{"formula": "CaPdGa₂Sn", "sg": "No. 107", "xc": "PET-OMat-S (machine-learned potential)", "lowest optical phonon frequency at Γ (imaginary shown as negative) [cm⁻¹]": 62.05}